Within r²SCAN, LiLaSnP2 [Pmmm] is found to have an electronic density of states near the Fermi level (within about 0.2 eV) of 0.270 states/eV per atom.
Within rev-vdW-DF2, WSn2S3Se3 [P3m1, #156] is found to have a cell length a of 3.627 Å, a c of 18.06 Å, a crystallographic density Dx of 6.088 g/cc and an average nearest-neighbor distance ⟨dNN⟩ of 2.590 Å.
Within HSEsol, ordered Sn0.5Si0.5O2 [P21, #4] is found to have a calculated minimum direct band gap of 4.213 eV.
Within GGA-PBEsol, Tl3BiSbCl9 [P3m1] is found to have a calculated E_gap of 2.51 eV.